Crystal & Space group & System & Method & Remark & Result \\
\hline
Br3 Np1 (0001) & P6_3/m, No. 176 & 4.4 Å thick film & PBEsol+SOC & - & surface energy 0.1 J/m² \\
Co4 Fe1 Mn1 Ni4 & Pmm2, No. 25 & - & HSE & doubtful: it relaxed to a cell whose proportions differ from the given one's by over 8% & volume 12 Å³ per atom \\
Ag3 Pt1 (100) & I4/mmm, No. 139 & 6.1 Å thick film & HSE12s+SOC & - & density of states within about 0.2 eV of the Fermi level 0.268 states/eV per atom \\
Ga2 In1 P2 Sb1 (010) & Imm2, No. 44 & 4.1 Å thick film & optB88-vdW & - & ionization potential 4.3 eV \\
In1 Mg1 Pt1 (100) & I4mm, No. 107 & 5.2 Å thick film & BEEF-vdW & doubtful: it includes the strain energy of another functional's geometry & surface energy 1.1 J/m² \\
TaW & P-1 & (001) surface, 9.1 Å film & r²SCAN & - & surface energy 2.9 J/m² \\
AgCuAl & P21/m & - & EAM (force field) & - & bulk modulus 111 GPa \\
Fe4 Pt1 & I4/m, No. 87 & - & r²SCAN & - & density of states within about 0.4 eV of the Fermi level 0.524 states/eV per atom; spin polarisation near the Fermi level -51.51 %; largest spin moment on one atom 2.971 μB \\
Pt9 Ti2 Zr1 & P4/mmm, No. 123 & neutral Pt monovacancy (site 3 of 4), 24-atom supercell, referenced to the pure elements & TM & doubtful: it includes the strain energy of another functional's geometry & formation energy 2.7 eV \\
Br6 Tl2 Zr1 & - & slab cut parallel to the (001) plane, thickness: approx. 12 Å, indexing: ordered cell & HSE & - & electron affinity 3.6 eV \\
Nb3 Se1 Te7 W1 & Cm, No. 8 & As atom occupying a Se lattice site, substituted fraction x = 1/4 & r2SCAN+rVV10 & doubtful: the cells may differ in a second way, such as a distortion that only some of them made, so their differences needn't come from the stated change & substitution energy 1.0 eV \\
Sr2GeNAs & P21/m & (010) surface, 5.9 Å film & GGA-PBEsol & - & ionization potential 3.1 eV \\
Co3 Fe4 Pd1 (100) & I4/mmm, No. 139 & 9.6 Å thick film & HSE & doubtful: it includes the strain energy of another functional's geometry & surface energy 2.1 J/m² \\
In7P2As2Sb3 & I-4m2 & - & BLYP+D3 & - & calculated gap between filled and empty levels 0.000 eV \\
As1 Ga2 In3 Sb4 (010) & Cm, No. 8 & 8.9 Å thick film & HSE & - & calculated band gap 1.3 eV \\
Hf3 S10 Ta1 Zr1 & P3m1, No. 156 & neutral S monovacancy (site 5 of 10), 45 atoms per supercell & r2SCAN+D3(BJ) & - & mean outward shift of the defect site's first shell of neighbours 0.286 Å; largest shift of a host atom 0.303 Å \\
CsCa2O6I & R3 & - & r²SCAN & - & formation energy -1.9 eV per atom \\
Ag2 Co1 Cu1 & R3m, No. 160 & - & GGA-PBEsol & - & net magnetic moment 0.4 μB per atom \\
SrB2S4 & P2/m & Te substituting for S (site 2 of 2), 1 in 16 & DFT-LDA & doubtful: it includes the strain energy of another functional's geometry & substitution energy 1.9 eV \\
Zr2Ag3 & P4/nmm & (100) surface, 5.2 Å film & r²SCAN & - & mean distance to the nearest neighbour 2.855 Å; distance between the film's outermost nuclei 3.558 Å; shortest distance between two atoms 2.758 Å \\
Ge1 V5 (010) & Cmmm, No. 65 & 18.4 Å thick film & optB88-vdW & - & work function 5.0 eV \\
SrPt2SnAs & P21/m & (010) surface, 4.5 Å film & GGA-PBEsol & - & work function 3.5 eV \\
Zn4S2SeTe & P-4m2 & As substituting for S, 1 in 8 & GGA-PBEsol & - & substitution energy 2.0 eV \\
Al3 As3 In1 P1 (11-20) & P3m1, No. 156 & 10.1 Å thick film & N12 & - & ionization potential 5.0 eV \\